Formula & Space group & Case & Theory & Remark & Result \\
\hline
SbInO$_{3}$ & #161 & - & HSE & doubtful & volume 16 Å³ per atom \\
K2TiF5 & Immm & (100) surface, 8.0 Å film & r²SCAN & - & specific surface energy 0.5 J/m² \\
Ag2Ga2S3Te & C2 & Pb substituting for Ga, 1 in 8 & HSE & - & calculated largest gap near E$_{F}$ 0.896 eV; calculated occupied-unoccupied gap 0.435 eV; total spin magnetic moment of the cell 0.999 μ_B; maximum spin magnetic moment on a single atom 0.146 μ_B \\
In3Al3P4As2 & P3m1 & neutral P vacancy (site 3 of 4), 36-atom cell, from the pure elements & r²SCAN & - & energy of formation 3.9 eV \\